Computed values

| Crystal | Case | Method | Remark | Initial-state term of ΔEB(F 1s) relative to F attached to Mo in MoF6 gas [eV] |
|---|---|---|---|---|
| clean (0001) surface of β-Si3N4 | F atom (in F4Mo; bonded to Mo; F-Mo 1.82 Å) of reacted MoF6 (split into F3Mo (on N) and 3 × F (on Si)), θ = 0.67 nm⁻² | r2SCAN ΔSCF on r2SCAN+rVV10 geometries | not checked against measurements; the surface is metastable, as it has a lower form; other products may be lower | 0.42 |